At the HSE06 on r²SCAN geometries level, an O atom (bonded to 3 Zn; to 4 Zn without the defect; 2.73 Å from the defect) at interstitial H (charge -1; as H on metal; nearest metals Zn at 1.7 Å, In at 2.0 Å, Zn at 2.7 Å, In at 2.8 Å and Zn at 2.9 Å) in amorphous In-Zn-O with In:Zn = 1:2 (remark: such values missed their lab check; a learned potential made the glass; usually not the lowest form at this charge; includes a lasting rearrangement of the glass) shows a ¹⁷O NMR quadrupolar coupling parameter C_Q of 5.11 MHz.

At the transition-state theory with Eckart tunneling on PW6B95-D3(BJ)//ωB97X-D3(BJ) level, the gas-phase oxygen transfer Mo(EtCp)2 + N2O → MoO(EtCp)2 + N2 (remark: the same calculation in ωB97M-V missed its lab check on rates; in ωB97M-V at 300 °C it's limited by collisions, so only an upper bound; needs a change of spin, so may be far slower; another path, which needs no crossing of spins, may set the rate; overstated, as the saddle lies below the reactants; a far lower saddle may exist) shows a singlet-channel log₁₀[k_∞(100 °C)/(cm³ molecule⁻¹ s⁻¹)] of -9.4, a singlet-channel log₁₀[k_∞(200 °C)/(cm³ molecule⁻¹ s⁻¹)] of -9.4, a singlet-channel log₁₀[k_∞(300 °C)/(cm³ molecule⁻¹ s⁻¹)] of -9.4 and a singlet-channel log₁₀[k_∞(400 °C)/(cm³ molecule⁻¹ s⁻¹)] of -9.5.

According to HSE06, C on Ge's site next to N on Ge's site in diamond-cubic Ge in Fd-3m (in its lowest form at each charge) has a P_min (q = -2, E_F at VBM), lowest principal value of the elastic dipole tensor P_ij (P > 0 for expansion) of -17.4 eV, a middle of the three eigenvalues of the elastic dipole P, charge state q = -2, Fermi level pinned at the VBM, P > 0 for expansion of -4.4 eV and an elastic dipole tensor, max. principal value (q = -2, E_F at VBM, > 0 for expansion) of 4.2 eV.

According to r²SCAN+rVV10, 2H-WS2 (space group P63/mmc) with Cl replacing 2.08% of the S atoms (7.7×10²⁰ cm⁻³) (bulk layered, fixed cell of the undoped crystal (r2SCAN+rVV10), periodic neutral dopants, 3m site) (remark: not checked against measurements; another form is close in energy, and other methods may prefer it; rough, as the carriers share unlike valleys) has an average relative change in lattice parameter for an unconstrained cell of -0.053 %, a lattice strain Δc/c₀ at zero stress of -0.076 %, a stress-free strain perpendicular to c of -0.042 %, a Δa/a per unit doping concentration of -0.70 Å³ and a computed change in E_g due only to the lattice strain from the dopants of -0.003 eV.

At the transition-state theory on r²SCAN+rVV10 level, one adsorbed silver atom at a step with a triangular microfacet (B type) on the (0001) surface of magnesium (remark: this method missed its lab check on barriers; the adatom is metastable, as it's lower once it enters or rearranges the surface) shows a hopping rate per path for step descent at 25 °C of 1.2e+07 s⁻¹, a hopping rate per path for step descent at 100 °C of 1.3e+08 s⁻¹, a hopping rate per path for step descent at 250 °C of 1.9e+09 s⁻¹ and a hopping rate per path for step descent at 400 °C of 8.6e+09 s⁻¹.

At the r²SCAN+rVV10 level, polar orthorhombic (Pca21) HfO2 with Sn on 6.25% of the cation sites (film orientation (111), -2% biaxial strain, Hf30Sn2O64 simulation cell, one quasi-random structure) shows a mean bond length around Sn of 2.108 Å.

According to r2SCAN, an O atom (neighbours Ga at 1.81 Å (which has 4 O), Zn at 1.93 Å (4 O), Zn at 1.98 Å (5 O); 3.11 Å from the defect) at an O vacancy holding one H (charge -1; as H on metal; the missing O was bonded to 2 Ga and 1 Zn; nearest metals Zn at 1.7 Å, Ga at 1.9 Å, Zn at 2.5 Å, Zn at 3.0 Å and Ga at 3.1 Å) in amorphous Ga-Zn-O with Ga:Zn = 1:1 (remark: not checked against measurements; a learned potential made the glass; metals trap two of the electrons; includes a lasting rearrangement of the glass; without the cell's charged background, about 0.2 eV higher per unit of positive charge; with the core hole its sign may differ) has an initial-state O 1s core-level binding energy shift relative to the O average in the defect-free film of -0.65 eV and an O 1s BE shift (initial state only, same atom, defective minus pristine) of -1.13 eV.

According to rev-vdW-DF2, the reaction Ru(cymene)(tmm)* → Ru(cymene)* + tmm* on Ru(0001) precovered with 5.0 H per nm² (1.59 nm² cell, cymene: p-cymene, tmm: trimethylenemethane) (remark: this method missed its lab check on clean surfaces' barriers; the search may have missed a lower arrangement of the layer; DFT didn't follow the whole path) has an activation energy from the adsorbed reactant of 0.92 eV.

At the BEEF-vdW on rev-vdW-DF2 geometries level, an ordered monolayer of the phosphonic acid C12H24F3O3P (R-PO(OH)2 → RPO3H* + ½ H2, R = 12,12,12-trifluorododecyl) on clean Ir(111) (surface density 4.49 molecules per nm², 2 in each cell) (remark: not checked against measurements) shows a WF of the uncoated surface of 5.72 eV.

According to PBEsol ΔSCF on r²SCAN+rVV10 geometries, a surface N atom (bonded to 3 H and Al; donating 2 H bonds to F, donating an H bond to N; 0.1 Å above the adsorbate-free surface's top heavy atom) beside intact adsorbed WF6 on (NH2 + H)/AlN(10-10) (one Al-NH2 bond per top Al, one N-H bond per top N) (at a coverage of 1.08/nm²) (remark: its lab check passed, but had no case like this; at best metastable, as a reacted form is lower; a bond of the surface opens) has a N 1s BE (vs. E_vac of the adsorbate-free surface, one-point calibration to experiment) of 404.04 eV and a nitrogen 1s core-electron binding energy shift (ΔCEBE) from the same level in the substrate of 3.10 eV.

According to HSE06 on r²SCAN geometries, one Ti atom inserted into a silicon-rich a-SiN:H network containing 13% hydrogen (0 charge state, average over supercells) (remark: not checked against measurements; the glass is a bond-switching model; an electronic state is unsure; a lower path may be missing) has a barrier to diffuse 10 Å from its lowest-energy site of 3.45 eV.

At the HSE06 ΔSCF on r²SCAN+rVV10 geometries level, a surface Zr atom (bonded to 6 O; 1.8 Å below the adsorbate-free surface's top heavy atom) beside intact adsorbed Ti(NMe2)4 on hydroxyl-covered monoclinic ZrO2(-111) with a bridging OH density of 4.5 × 10¹⁴ cm⁻² (at a coverage of 0.75/nm²) (remark: its lab check passed, but had no case like this; a bond of the surface opens; less sure for a transition metal in a compound) shows a zirconium 3d5/2 core-electron binding energy shift (ΔCEBE) from the same level in the substrate of 0.17 eV.

According to binary-encounter-Bethe (BEB) theory on G0W0 levels//ωB97X-D3(BJ), gaseous Se(NHMe)(NEtMe) (name: (ethylmethylamido)(methylamido)selenium) (remark: not checked against measurements) has an electron-impact total ionization cross section (TICS) at 70 eV of 21.7 Å², an electron-impact total ionization cross section (TICS) at 100 eV of 20.9 Å², an electron-impact total ionization cross section (TICS) at 200 eV of 16.3 Å², an electron-impact total ionization cross section (TICS) at 500 eV of 9.45 Å² and an electron-impact total ionization cross section (TICS) at 1000 eV of 5.70 Å².

According to DD-r²SCAN, the Al_{As} defect in AlAs (N↑ − N↓ equivalent to 3 μB at q = +1 and 2 μB at q = 0) (remark: the carrier changes its orbital on the way; from an extrapolated curve; such barriers missed their lab check, and real ones can be far lower) has a classical e⁻ capture barrier (CCD curve crossing, q_initial = +1) of 0.92 eV and a classical hole capture barrier at charge 0 from the configuration coordinate diagram of 0.36 eV.

According to r²SCAN+rVV10 in VASP, ZrCl4 adsorbed on fluorinated α-Al2O3(1-102) with 8.2 terminal F and 8.2 bridging F per nm² (intact molecule, surface coverage 0.82 nm^-2) (remark: not checked against measurements; partly dissociated, with a bond stretched by over 18%; the surface is metastable, as it has a lower form; a bond of the surface opens) has an E_slab+ads − E_slab − E_ads,free of -1.96 eV.

At the ωB97X-D3(BJ) level, gaseous TaCl3(OiPr)2⁻ (doublet, anion of: trichlorodiisopropoxotantalum) shows a shortest Ta–Cl bond length (central atom to ligand) of 2.376 Å, a max. central atom-ligand distance d(Ta-Cl) of 2.476 Å, a Ta–O distance (center to ligand) of 1.906 Å, a smallest ∠(Cl–Ta–Cl) of 91 °, a largest Cl–Ta–Cl bond angle of 175 ° and a smallest chlorine–tantalum–oxygen angle of 87 °.